Calculated properties

* SnZnCo [Ama2], (010) face, 8.1-Å-thick slab: r²SCAN+rVV10 (remark: doubtful: the cells may be in different spin or electronic states, so their differences needn't come from the stated change) surface energy per unit area 1.26 J m⁻²
* NaBH3 [P-1], (110) surface, 11.2 Å film: TM (remark: doubtful) E_vac − E_CBM 3.50 eV
* PtKRbTe2 [Imm2], (100) face, 8.0-Å-thick slab: TM computed band gap 0.00 eV
* InYSe3 [P2_1/m], (100) face, 13.9-Å-thick slab: LDA computed Eg^dir 1.534 eV
* Ni3CoVSi7 [Amm2], Sb at the Si position (Sb_Si) (site 3 of 5), 1 of 14 replaced: r²SCAN+SOC N(E) within ~0.4 eV of EF 0.405 states/eV per atom
* PdRhHf4 [Cmmm], (100) face, 6.9-Å-thick slab: PBEsol work function φ 3.96 eV
* Sn4Au [I4_1/a], (110) face, 8.8-Å-thick slab: optB86b-vdW (remark: doubtful: it includes the strain energy of another functional's geometry) surface energy per unit area 0.57 J m⁻²
* Sb2SSeTe, atomically thin sheet: PBEsol (remark: doubtful) valence band maximum below the vacuum level 5.45 eV